First-principles data

## 2H beta-CCuNS, Rh substituting for Cu, 25% Rh doping
r²SCAN results
remark: doubtful
net spin moment of the cell: 0.406 μB
largest spin moment on one atom: 0.296 μB